Calculated properties

When the (100) surface of orthorhombic ordered In0.5Al0.5As0.5Sb0.5 (space group Pmn2_1) (15.1 Å film) is calculated with r2SCAN, the E_vac − E_VBM is 5.14 eV.
When W7Ni6 (space group R-3m) is calculated with PET-OMat-S (machine-learned potential), the formation energy is 0.01 eV per atom.
When a rhodium substitutional on hafnium in hafnon (hafnium(IV) silicate) (1 in 8) is calculated with DD-r2SCANH, the calculated electronic gap between occupied and empty levels is 3.153 eV, the total spin magnetic moment of the cell is 1 μ_B and the largest atomic spin magnetic moment is 0.661 μ_B.
When orthorhombic intermetallic Ni5PdAgBi (space group Amm2) is calculated with PET-OMat-S (machine-learned potential), the K_0 is 148 GPa.